DFT results

- O vacancy with one extra S atom near the interface between (001)-oriented bixbyite In₂O₃ and an amorphous Al₂O₃ overlayer, d_int = 0.1 Å (in a-Al₂O₃, from interface #1): HISS (remark: one site in one model; shallow levels aren't counted) lowest-energy charge state when the Fermi level lies at the valence band edge of bixbyite In₂O₃ 2 e, energetically favored defect charge for a Fermi energy at the bottom of the bixbyite In₂O₃ conduction band 0.00 e